DFT results

vanadyl trifluoride (001) [#14], F termination above O by r²SCAN+rVV10 => energy of occupied surface states above the valence band maximum 0.17 eV, direction-averaged surface stress (tensile positive) 0.0 N/m
vanadium(II) sulfide (21-30) [#194], S termination above 2 V, S and S by r²SCAN => energy of occupied surface states above the valence band maximum 0.12 eV, energy of the lowest unoccupied surface state below the CBM 0.52 eV, direction-averaged surface stress (tensile positive) 0.3 N/m